DFT results

baddeleyite (ZrO<sub>2</sub>), Mg substituting for Zr (MgZr), spin-polarized, total moment 0 μB at charge state 0 and 1 μB at charge state -1
functional: DFT-r2SCAN
remark: one charge is never the lowest (negative U); one vibration describes it poorly; such values missed their lab check
effective vibrational quantum ħΩ at charge 0 along the generalized coordinate Q between charge states 0 and -1: 82 meV
effective vibrational quantum ħΩ at charge -1 along the generalized coordinate Q between charge states 0 and -1: 34 meV

ordered Hf<sub>0.5</sub>Zr<sub>0.5</sub>O<sub>2</sub> (Pc), S substituting for O (SO), O position, neighbour shell 2 Hf + 1 Zr averaging 2.11 Å, spin moment 1 μB at q = +3, 0 μB at q = +2, metastable at q = +2
functional: DFT-r2SCAN
remark: one charge is never the lowest (negative U); such values missed their lab check
effective vibrational quantum ħΩ at charge +3 along the generalized coordinate Q between charge states +3 and +2: 29 meV
E<sub>rel</sub> (q = +2, from the q = +3 geometry): 1.47 eV
S<sub>HR</sub> in charge state +2, from the geometry of charge state +3: 41
effective vibrational quantum ħΩ at charge +2 along the generalized coordinate Q between charge states +3 and +2: 32 meV
PL FWHM (0 K, electron capture, initial charge +3): 0.62 eV

monoclinic Ga<sub>2</sub>O<sub>3</sub>, Ca–vacancy defect pair (CaGa–VO), Ga site: 4-fold O coordination, mean distance 1.84 Å, O site: 3-fold Ga coordination, mean distance 1.91 Å, net moment 2 μB (q = +3) and 1 μB (q = +2)
functional: DFT-HSE06
remark: such values missed their lab check
effective vibrational quantum ħΩ at charge +3 along the generalized coordinate Q between charge states +3 and +2: 32 meV
E<sub>rel</sub> (q = +2, from the q = +3 geometry): 1.29 eV
S<sub>HR</sub> in charge state +2, from the geometry of charge state +3: 31
effective vibrational quantum ħΩ at charge +2 along the generalized coordinate Q between charge states +3 and +2: 37 meV

hexagonal La<sub>2</sub>O<sub>3</sub> (P-3m1), C substituting for La (CLa), spin-polarized, total moment 1 μB at charge state +2 and 0 μB at charge state +1
functional: DFT-r2SCAN
remark: the same atoms are lower as another defect; such values missed their lab check
effective vibrational quantum ħΩ at charge +2 along the generalized coordinate Q between charge states +2 and +1: 18 meV
E<sub>rel</sub> (q = +1, from the q = +2 geometry): 1.23 eV
S<sub>HR</sub> in charge state +1, from the geometry of charge state +2: 43
effective vibrational quantum ħΩ at charge +1 along the generalized coordinate Q between charge states +2 and +1: 24 meV
PL FWHM (0 K, electron capture, initial charge +2): 0.54 eV

InGaZnO4 (P2/m), Li on Zn's site next to Si on Ga's site, with its cations ordered, net spin 1 μB at charge +1 and 0 μB at charge 0
functional: DD-r2SCAN
remark: such values missed their lab check
effective vibrational quantum ħΩ at charge +1 along the generalized coordinate Q between charge states +1 and 0: 26 meV
E<sub>rel</sub> (q = 0, from the q = +1 geometry): 1.53 eV
S<sub>HR</sub> in charge state 0, from the geometry of charge state +1: 45
effective vibrational quantum ħΩ at charge 0 along the generalized coordinate Q between charge states +1 and 0: 31 meV
PL FWHM (0 K, electron capture, initial charge +1): 0.48 eV